Computed values

| Crystal | Symmetry | Method | Result |
|---|---|---|---|
| La$_2$AgSn$_2$ | No. 12 | r²SCAN | average La Bader charge 1.35 e; average Ag Bader charge -0.65 e; average Sn Bader charge -1.03 e |
| Li$_6$Ti$_2$O$_7$ | No. 2 | r²SCAN | average Li Bader charge 0.89 e; average Ti Bader charge 2.30 e; average O Bader charge -1.42 e |
| Ca$_2$Ni$_4$GeP$_3$ | No. 115 | r²SCAN | average Ca Bader charge 1.38 e; average Ni Bader charge -0.11 e; average Ge Bader charge 0.03 e; average P Bader charge -0.78 e |
| TeSe$_2$O$_6$ | No. 14 | r²SCAN | average Te Bader charge 2.53 e; average Se Bader charge 2.11 e; average O Bader charge -1.12 e |
| Y$_2$Pt$_4$Ga$_3$Al | No. 115 | r²SCAN | average Y Bader charge 1.85 e; average Pt Bader charge -1.68 e; average Ga Bader charge 0.39 e; average Al Bader charge 1.89 e |
| Zr$_2$Al$_3$ | No. 83 | r²SCAN | average Zr Bader charge 0.83 e; average Al Bader charge -0.55 e |
| Sc$_3$Zn$_3$O | No. 227 | r²SCAN | average Sc Bader charge 1.47 e; average Zn Bader charge -0.87 e; average O Bader charge -1.55 e |
| Y$_2$PtAl$_6$ | No. 164 | r²SCAN | average Y Bader charge 1.51 e; average Pt Bader charge -3.49 e; average Al Bader charge 0.08 e |